DFT results

At the DFT-PBEsol level, zinc-blende AlAs (F-43m) (-2.4% biaxial strain in the (110) plane, other dimensions held) shows a hole effective mass (harmonic mean over directions) of 0.249 m_0, a strain-induced change in total energy of 15.11 meV per atom and a direction-averaged in-plane stress σip (positive for tension) of -4.599 GPa. According to RPBE, HfZr2TiN4 (P4/mmm) has a formation energy from the elements of -1.73 eV atom⁻¹. At the PET-OMAD-S (machine-learned potential) level, WMo2Ru (Fm-3m) shows a vL (polycrystal) of 5.420 km/s, a transverse acoustic velocity vT in polycrystalline form of 2.475 km/s and a Debye temperature derived from elastic moduli of 336.4 K. According to revTPSS, InI (Cmcm) has a calculated bandgap energy of 1.07 eV.